First-principles data

r²SCAN-D4//ωB97X-D3(BJ) run on the gas-phase dissociation RhCl2Br → RhCl2 + Br (remark: not checked against measurements; a ground state's spin is unsure) finished: 0 K bond dissociation energy = 1.90 eV